Computed values

Ag8Cd16Al7SbS32 in I-42m / r2SCANh / ΔHf -0.8 eV atom⁻¹
SiPN3 in P21, neutral N vacancy, N-rich / r²SCAN / defect formation enthalpy ΔHf 3.7 eV
AuCs2Br5 in I4mm / r2SCAN+rVV10, harmonic / min ω_opt(Γ) (r2SCAN, < 0 if imaginary) 25 1/cm / ω_max(Γ) (r2SCAN, no LO-TO splitting) 230 1/cm / lowest cell-doubling phonon frequency (r2SCAN, negative if imaginary) 15 1/cm / phonon ω_min (r2SCAN, negative if imaginary, else 0) 0 1/cm / phonon cutoff frequency from r2SCAN 232 1/cm / average phonon frequency (r2SCAN) 89 1/cm
Ni16Zr6Si7 in Fm-3m, (111) facet, NM calculation / r²SCAN / surface energy γ 2.4 J m-2